| compound | system | theory | remark | quadrupole coupling C_Q of ¹⁷O [MHz] |
|---|---|---|---|---|
| amorphous Ga-Zn oxide (Ga:Zn = 5:1) | O atom (bonded to 1 Ga and 2 Zn at 1.82 to 1.91 Å), defect-free, quenched sample 5 | HSE06 on r²SCAN geometries | such values missed their lab check; a learned potential made the glass | 5.20 |
| amorphous In-Ga-Zn oxide (In:Ga:Zn = 1:4:1) | O atom (bonded to 2 Ga and 1 Zn; 3.22 Å from the defect) at interstitial H (charge +1; as a hydroxyl; nearest metals Zn at 2.4 Å, Ga at 2.5 Å, Ga at 2.5 Å, In at 2.7 Å and In at 2.8 Å) | LAK on r²SCAN geometries | such values missed their lab check; a learned potential made the glass | 5.13 |